- amorphous InGaZnO4 of low density (4.75 g/cm³), O atom (bonded to 2 In and 1 Ga at 1.88 to 2.20 Å), defect-free, quenched sample 2: r2SCAN (remark: such values missed their lab check; a learned potential made the glass) quadrupole coupling C_Q of ¹⁷O 5.11 MHz, field-gradient asymmetry η 0.48